{"compound": "Nb", "space_group": "Im-3m", "system": "free-standing 0.57 nm diameter [111] nanowire, 4 atoms per repeat", "method": "PBEsol on rescaled r2SCAN geometries", "highest atom-resolved magnetic moment [μ_B]": 0.14, "minimum local magnetic moment (negative if antiparallel to the largest) [μ_B]": 0.08, "sum of local magnetic moments per 4-atom cell [μ_B]": 0.44}
{"compound": "CoSi2", "space_group": "Fm-3m", "system": "brittle cleavage parallel to the (311) crystallographic plane, fluorite-type structure, cut between atomic planes 0.40 Å apart, with Co outermost on one side and Si on the other", "method": "r2SCAN", "remark": "may be of another magnetic state; r2SCAN probably overstates the clean faces' magnetism", "maximum atomic moment m_max at a rigid cleavage opening of 1.9 Å [μ_B]": 0.57, "maximum atomic moment m_max at a rigid cleavage opening of 2.6 Å [μ_B]": 0.81, "maximum atomic moment m_max at a rigid cleavage opening of 3.6 Å [μ_B]": 0.89, "maximum atomic moment m_max in the large-separation limit of rigid cleavage [μ_B]": 0.90}
{"compound": "RuAl", "space_group": "Pm-3m", "system": "free-standing 1.56 nm diameter [111] nanowire, 74 atoms per repeat, as Al37Ru37", "method": "r2SCAN", "remark": "magnetic here, unlike the bulk, perhaps spuriously; functionals differ widely on its moments", "highest atom-resolved magnetic moment [μ_B]": 0.83, "minimum local magnetic moment (negative if antiparallel to the largest) [μ_B]": -0.10, "sum of local magnetic moments per 74-atom cell [μ_B]": 9.99}
{"compound": "RuSi", "space_group": "Pm-3m", "system": "unsupported Ø 0.43 nm nanowire with [111] axial orientation, made, 6 atoms per repeat, as Ru3Si3", "method": "r2SCAN", "remark": "magnetic here, unlike the bulk, perhaps spuriously", "highest atom-resolved magnetic moment [μ_B]": 0.60, "minimum local magnetic moment (negative if antiparallel to the largest) [μ_B]": -0.04, "sum of local magnetic moments per 6-atom cell [μ_B]": 1.68}
{"compound": "CoSi", "space_group": "P213", "system": "freestanding 0.44 nm (100) film, 8 atomic layers, both faces Co/Si-terminated and cut 0.87 Å above the next Co/Si layer", "method": "PBEsol on rescaled r2SCAN geometries", "remark": "the relaxation wasn't fully converged; functionals differ widely on its moments", "highest atom-resolved magnetic moment [μ_B]": 0.00}
{"compound": "TaP", "space_group": "I41md", "system": "freestanding 0.65 nm (112) film, 6 atomic layers, unlike faces with the top one Ta-terminated", "method": "r2SCAN", "remark": "magnetic here, unlike the bulk, perhaps spuriously; functionals differ widely on its moments", "highest atom-resolved magnetic moment [μ_B]": 0.59, "minimum local magnetic moment (negative if antiparallel to the largest) [μ_B]": -0.02, "sum of local magnetic moments per 12-atom cell [μ_B]": 2.10}
{"compound": "Rh", "space_group": "Fm-3m", "system": "freestanding 0.67 nm (110) film, 5 atomic layers, with 9.8 H atoms/nm² adsorbed in an ordered layer on the top face", "method": "RPBE on rescaled r2SCAN geometries", "remark": "functionals differ widely on its moments", "highest atom-resolved magnetic moment [μ_B]": 0.00}
{"compound": "Co", "space_group": "P63/mmc", "system": "unsupported Ø 0.46 nm nanowire with [2-1-10] axial orientation, made, 4 atoms per repeat", "method": "PBEsol", "highest atom-resolved magnetic moment [μ_B]": 1.83, "minimum local magnetic moment (negative if antiparallel to the largest) [μ_B]": 1.80, "sum of local magnetic moments per 4-atom cell [μ_B]": 7.26}
{"compound": "TiN", "space_group": "Fm-3m", "system": "unsupported Ø 0.57 nm nanowire with [110] axial orientation, made, 8 atoms per repeat, as Ti4N4", "method": "PBEsol on rescaled r2SCAN geometries", "highest atom-resolved magnetic moment [μ_B]": 0.54, "minimum local magnetic moment (negative if antiparallel to the largest) [μ_B]": -0.54, "sum of local magnetic moments per 8-atom cell [μ_B]": 0.00}
{"compound": "IrAl", "space_group": "Pm-3m", "system": "free-standing 1.95 nm thick (100) film, 13 atomic layers, both faces Al-terminated", "method": "RPBE on rescaled r2SCAN geometries", "remark": "the relaxation wasn't fully converged", "highest atom-resolved magnetic moment [μ_B]": 0.16, "minimum local magnetic moment (negative if antiparallel to the largest) [μ_B]": 0.00, "sum of local magnetic moments per 13-atom cell [μ_B]": 0.66}
{"compound": "TiSi2", "space_group": "Fddd", "system": "free-standing 1 nm diameter [001] nanowire, with a the shortest axis and c the longest, 48 atoms per repeat, as Ti16Si32", "method": "r2SCAN", "remark": "partly reconstructed from the ideal cut; magnetic here, unlike the bulk, perhaps spuriously; functionals differ widely on its moments", "highest atom-resolved magnetic moment [μ_B]": 0.55, "minimum local magnetic moment (negative if antiparallel to the largest) [μ_B]": -0.03, "sum of local magnetic moments per 48-atom cell [μ_B]": 2.15}
{"compound": "WC", "space_group": "P-6m2", "system": "freestanding 0.51 nm (10-10) film, 4 atomic layers, unlike faces with the top one C-terminated", "method": "PBEsol on rescaled r2SCAN geometries", "remark": "functionals differ widely on its moments", "highest atom-resolved magnetic moment [μ_B]": 0.06, "minimum local magnetic moment (negative if antiparallel to the largest) [μ_B]": 0.00, "sum of local magnetic moments per 4-atom cell [μ_B]": 0.09}